Computed values

| Formula | Space group | Case | Functional | Remark | Result | measured |
|---|---|---|---|---|---|---|
| MnIrBr6 | #148 | - | HSE06 | doubtful | E_form -0.6 eV/atom | - |
| SrHfPt2 | #123 | - | OFR2 | - | E_form -1.0 eV/atom | - |
| PdSn2 | Fm-3m | +1.5% uniaxial strain along [001] | HSE06 | - | calculated band gap 0.0 eV | unstrained PdSn2 (phase not stated): band gap = 0 eV (a metal, no gap) |
| CaLaAg2As2 | #164 | - | r2SCAN | - | mass per unit volume 6.507 g/cc; mean nearest-neighbor separation 2.802 angstrom; a-axis length 4.465 angstrom; unit-cell parameter c 8.049 angstrom; average of the 3 shortest interatomic distances from the Ag site 2.579 angstrom | - |
| In6NP2As3 | #156 | (0001) plane strained biaxially by -2% | N12 | - | V/N 24 Å^3/atom | - |
| ordered Al0.75In0.25P0.25As0.25Sb0.5 | #8 | - | MACE-MPA-0 (machine-learned potential) | - | E_form -0.2 eV/atom | - |
| TaFeNiAl | #216 | - | HSE06 | - | C44 136.9 GPa; maximum atom-resolved spin moment 1.698 Bohr magnetons; VRH Poisson's ratio 0.259; longitudinal acoustic velocity (polycrystalline average) 5.810 km/s; polycrystalline shear wave velocity 3.316 km/s; Debye temperature (elastic) 464.1 K | - |
| CaPbHf2O6 | #44 | (100) plane strained biaxially by +3% | HSE06 | - | calculated minimum direct band gap 4.478 eV | - |
| Ti3C2 | #164 | - | PBEsol | - | calculated band gap 0.0 eV | - |
| BaLaNi2Sb2 | #164 | - | HSE06 | - | V/N 26 Å^3/atom | - |
| Al3PAs2 | I-4m2 | -2% biaxial strain in the (001) plane | r2SCAN | - | strain energy E_s 7.299 meV atom⁻¹; direction-averaged in-plane stress σ_ip (positive for tension) -2.708 GPa | - |
| Co2AlSi2 | #164 | - | r2SCAN | - | C33 447.9 GPa; C44 91.27 GPa; VRH Poisson's ratio 0.259; longitudinal acoustic velocity (polycrystalline average) 7.929 km/s; polycrystalline shear wave velocity 4.522 km/s; Debye temperature (elastic) 653.1 K | - |
| LaIr2 | #227 | - | optPBE-vdW | - | frequency of the lowest Γ-point optical mode (negative values denote imaginary frequencies) 54.56 1/cm | - |
| Zr2MoAu | #225 | (001) plane strained biaxially by +2% | HSE06 | without LO-TO splitting | highest optical phonon frequency at Γ 203 1/cm | - |
| Ca2GaSbO6 | #12 | - | PBEsol | - | Debye temperature (elastic) 546.2 K | - |
| MgRuGa | #47 | - | PBEsol | - | bulk modulus K 108 GPa | - |
| SrCaIr4Ge4 | Cmmm | - | LDA+U | - | density of states N(E) averaged over approximately E_F ± 0.2 eV 0.274 states/eV per atom | - |
| Co3Si | #194 | -2.4% [0001] uniaxial strain | PBEsol | - | frequency of the lowest Γ-point optical mode (negative values denote imaginary frequencies) 38.20 1/cm | - |
| NaGaGeSe2S2 | C2 | - | vdW-DF3-opt2 | - | harmonic mean of the directional hole effective masses 0.767 m₀; NaGaGeS4–NaGaGeSe4 mixing energy (I-4 endmembers as reference) -2.898 meV atom⁻¹ | - |
| Y2ZnGa | #71 | - | PBEsol | - | V/N 22 Å^3/atom | - |
| W3VC2Si2 | #156 | keeping the W3TiC2Si2 lattice | PBEsol+SOC | - | density of states N(E) averaged over approximately E_F ± 0.2 eV 0.589 states/eV per atom | - |
| rhombohedral Bi2Te3 | #166 | -3.6% axial strain along [1-100] at fixed cross-section | r2SCAN+D3(BJ) | - | frequency of the lowest Γ-point optical mode (negative values denote imaginary frequencies) 38.82 1/cm | - |
| ordered Si0.5Sn0.5 | #44 | - | PBEsol on HSE06 bands + spin-orbit coupling | - | μ_n (directional avg., T = 300 K) 3228 cm²/Vs; one-third of the trace of the hole mobility tensor at 300 K 3080 cm²/Vs | - |
| CaLa2Ga | #99 | - | r2SCAN | - | V/N 33 Å^3/atom | - |